DFT results

SrFe₃Cr₉O₁₉ (P6₃/mmc, hexagonal) / r2SCAN+U / volume: 10 Å³/atom
TiNbCu (P4/nmm, tetragonal) / r2SCAN / volume: 15 Å³/atom
HfRhAu (P4/nmm) / r2SCAN / volume: 17 Å³/atom
Tl₂CeAcSe₄ (P2/m, monoclinic) / r2SCAN+rVV10 / volume: 32 Å³/atom
LiZnGaF₆ (P4₂nm, tetragonal) / r2SCAN / volume: 11 Å³/atom
Rb₃Y₃PuS₈ (R3̄m, rhombohedral) / r2SCAN+rVV10 / volume: 29 Å³/atom
K₃In₃OsO₈ (R3̄m, rhombohedral) / r2SCAN / volume: 15 Å³/atom
Ti₃Fe₂Be (P4/mmm, tetragonal) / r2SCAN / volume: 13 Å³/atom
Ni₃Cu₂Zn₂ (C2/m, monoclinic) / r2SCAN / volume: 11 Å³/atom
Ti2AuN (P63/mmc) / r2SCAN / volume: 13 Å³/atom
SrNi2Ga5 (Immm) / r2SCAN / volume: 17 Å³/atom
Na3NbF8 (C2/c) / r2SCAN / volume: 12 Å³/atom
CsNa₃TiO₄ (P1̄, triclinic) / r2SCAN / volume: 17 Å³/atom
YAgGe (F4̄3m, cubic) / r2SCAN / volume: 23 Å³/atom
KTiIO₆ (P312, trigonal) / r2SCAN / volume: 15 Å³/atom
Li₂Pb₃PuS₆ (C2/m, monoclinic) / r2SCAN / volume: 24 Å³/atom